- Ag1 H6 Rb2 Rh1 [P-3m1]: HSE12s theoretical lowest direct bandgap 3.441 eV
- Ca4 Li2 N1 P1 Se2 [I4/mmm]: SCAN+rVV10 (remark: doubtful: the cell and its end members may not have kept one structure) energy of mixing ΔE$_{mix}$ (reference states: LiCa$_2$NSe and LiCa$_2$PSe, both in space group P4/mmm) -17.36 meV atom⁻¹
- Sr2As2O2S3 [C2/m]: DFT-r2SCAN (remark: without LO-TO splitting) highest-frequency Γ mode without LO–TO splitting 729 cm^-1
- Ga2 Ir1 La1 Ru1 [I-4m2]: DFT-PBEsol density of states N(E) averaged over approximately E$_F$ ± 0.2 eV 0.430 states/eV per atom, arithmetic mean of the Voigt and Reuss shear moduli 40.48 GPa, Hill Young's modulus E$_H$ 109.9 GPa, elastic stiffness c11 181.8 GPa, elastic stiffness c12 112.6 GPa, elastic stiffness c13 97.37 GPa